near-interfacial O_i defect in an a-ZrO2/a-Al2O3 stack, 5.3 Å into the amorphous ZrO2 from interface 1, bonded to 3 Zr at charge +2, bonded to 3 Zr at charge -2
functional: r²SCAN
remark: one site in one model; one charge is only metastable; the glass itself may hold the carrier; its depth differs with its charge; the same calculation in HSE06 missed its lab check
transition level above valence band of amorphous ZrO2 (+1/0): -0.14 eV